Computed values

Zn4SSe3 [Amm2], -0.5% uniaxial strain along [010] / r²SCAN / hole mass (harmonic mean over directions): 0.306 m_e / energy relative to the unstrained cell: 0.174 meV/atom / uniaxial stress, positive in tension: -0.452 GPa
Rb2CdGeSe4 [I-4] / PBEsol+D3 / hole mass (harmonic mean over directions): 0.580 m_e
Cs2MgI4 [P2_1/m] / TASK (remark: doubtful) / hole mass (harmonic mean over directions): 0.982 m_e
C4H21NO6 [P2_1/m], under 1 GPa / r2SCAN+D3(BJ) (remark: doubtful: two programs disagree under rVV10) / hole mass (harmonic mean over directions): 4.156 m_e
C6H3Cl3 [C2/c], (001)-plane biaxial strain: -1.6% / PBEsol+D3(BJ) / hole mass (harmonic mean over directions): 2.101 m_e
Sr5Se2S2Te [Immm] / LDA / hole mass (harmonic mean over directions): 0.418 m_e
AgZnGaS3 [Cm], (001)-plane biaxial strain: +2% / HLE17 (remark: doubtful) / hole mass (harmonic mean over directions): 1.468 m_e
TlSeO2F [P2_1/m] / SOGGA11 / hole mass (harmonic mean over directions): 2.073 m_e
potassium pentachlorooxomolybdate(V) [I4mm], uniaxial strain ∥ [100]: -3%, transverse dimensions constant / PBEsol / hole mass (harmonic mean over directions): 1.855 m_e / largest spin moment on one atom: 0.805 μB / energy relative to the unstrained cell: 2.340 meV/atom / uniaxial stress, positive in tension: -0.922 GPa
C2N2Te [Cmce] / mTASK / hole mass (harmonic mean over directions): 1.553 m_e
Pb3Ti2SnO9 [Cm] / revTPSS / hole mass (harmonic mean over directions): 0.617 m_e
CsAg2AuS2 [C2/c] / LDA / hole mass (harmonic mean over directions): 0.548 m_e
CsSrH3 [Pm-3m], with the lattice vectors of CsCaH3 / LAK / hole mass (harmonic mean over directions): 0.697 m_e
Hf2N2O [C2/m] / PBEsol / hole mass (harmonic mean over directions): 0.874 m_e
LuScO3 [R3c] / optB88-vdW (remark: doubtful) / hole mass (harmonic mean over directions): 1.512 m_e
Cd2LuSbO6 [C2/m] / AM05 (remark: doubtful) / hole mass (harmonic mean over directions): 2.419 m_e